First-principles data

tetragonal W4Cu (I4/mmm, No. 139) by DFT (LDA) (remark: doubtful: it includes the strain energy of another functional's geometry) -> ΔHf 0.27 eV per atom
tetragonal CdNbPt2 (P4/mmm, No. 123) by DFT (LDA) -> ΔHf -0.58 eV per atom
orthorhombic Mg3O2Se (Immm, No. 71) by RPA@r2SCAN -> ΔHf -2.19 eV per atom
hexagonal Ti4GaC2P (P-6m2, No. 187) by OFR2 -> ΔHf -0.99 eV per atom
monoclinic Ga3AlBi3As (Pm, No. 6) by rVV10 (remark: doubtful: it includes the strain energy of another functional's geometry) -> ΔHf 0.01 eV per atom
BaSrCdP2 (Cmc21) by mBEEF (remark: doubtful: it includes the strain energy of another functional's geometry) -> ΔHf -1.06 eV per atom
trigonal CdHgSeTe (P3m1, No. 156) by DFT (r2SCAN) -> ΔHf -0.42 eV per atom
BaPt4Al (F-43m) by optB86b-vdW -> ΔHf -0.49 eV per atom
tetragonal YScTi (I4mm, No. 107) by MS-PBEl -> ΔHf 0.19 eV per atom
orthorhombic bismuth metasilicate (Cmc21, No. 36) by DFT (r2SCAN) -> ΔHf -1.98 eV per atom
cubic In2Ge2S7 (Fd-3m, No. 227) by vdW-DF2 -> ΔHf -0.18 eV per atom
monoclinic Ba3SrZn2As2Sb2 (Pm, No. 6) by hybrid DFT (HSE06) -> ΔHf -1.03 eV per atom